At the a learned potential (on structures that it relaxed and DFT didn't) level, CaZrSb$_2$ (calcium zirconium antimonide) in #166 (ion: Sb, by: vacancy, directions: 1) shows a MLIP migration energy for vacancy-mediated Sb diffusion along the most favorable pathway of 1.34 eV.